formula & symmetry & case & functional & result \\
\hline
tetragonal CaCs2H2Cl2 & P4/mmm & fixed Rb2CaH2Cl2 cell & r2SCAN+D3(BJ) & mean distance to the nearest neighbour 2.695 Å; mean distance from the Cs site to its 8 nearest neighbours 3.267 Å \\
orthorhombic HgSnSTe & Pmm2 & fixed PbHgSTe cell & DFT-r2SCAN & mean distance to the nearest neighbour 2.761 Å; mean distance from the Sn site to its 6 nearest neighbours 3.135 Å \\
orthorhombic V2SeS & Pmmn & +1.6% biaxial strain in (010), no Poisson relaxation & DFT-PBEsol & mean distance to the nearest neighbour 2.361 Å; shortest distance from S to its first shell of neighbours 2.292 Å; longest distance from S to its first shell of neighbours 2.332 Å \\
GeSi5 & P3m1 & +2% uniaxial strain along [0001], other dimensions held & DFT-PBE & mean distance to the nearest neighbour 2.394 Å; shortest distance from Si to its first shell of neighbours 2.389 Å; longest distance from Si to its first shell of neighbours 2.459 Å \\
monoclinic VTi2CrC4 & C2/m & +1.6% biaxial strain in (100), no Poisson relaxation & DFT-r2SCAN & mean distance to the nearest neighbour 2.111 Å; shortest distance from Ti to its first shell of neighbours 2.156 Å; longest distance from Ti to its first shell of neighbours 2.161 Å \\
hexagonal ReWS2Te2 & P-6m2 & fixed VReS2Te2 cell & PBE+D3(BJ) & mean distance to the nearest neighbour 2.555 Å; mean distance from the W site to its 6 nearest neighbours 2.421 Å \\
monoclinic La5Si5I3 & C2/m & -3% biaxial strain in (001), no Poisson relaxation & DFT-PBEsol & mean distance to the nearest neighbour 2.806 Å; shortest distance from Si to its first shell of neighbours 2.340 Å; longest distance from Si to its first shell of neighbours 2.424 Å \\
TaNb3P4 & C2 & -1.5% uniaxial strain along [100], other dimensions held & DFT-PBEsol & mean distance to the nearest neighbour 2.492 Å; shortest distance from Ta to its first shell of neighbours 2.491 Å; longest distance from Ta to its first shell of neighbours 2.524 Å \\
orthorhombic CdPbSSe & Pmm2 & fixed HgCdSSe cell & DFT-PBEsol & mean distance to the nearest neighbour 2.512 Å; mean distance from the Pb site to its 4 nearest neighbours 2.728 Å \\
Sb2Te3 & - & two-dimensional (2D) nanosheet, ε_biax = -0.5% in plane & DFT-PBE & mean distance to the nearest neighbour 3.042 Å; height between the outermost atoms 7.437 Å; shortest distance from Sb to its first shell of neighbours 3.007 Å; longest distance from Sb to its first shell of neighbours 3.182 Å \\
BiInSe3 & - & sheet, +1.6% biaxial strain in its plane & DFT-PBE & mean distance to the nearest neighbour 2.837 Å; height between the outermost atoms 6.603 Å; shortest distance from In to its first shell of neighbours 2.721 Å; longest distance from In to its first shell of neighbours 3.006 Å \\
rhombohedral HgCdSTe & R3m & +3% biaxial strain in (0001), no Poisson relaxation & DFT-PBE & mean distance to the nearest neighbour 2.690 Å; shortest distance from S to its first shell of neighbours 2.568 Å; longest distance from S to its first shell of neighbours 2.763 Å \\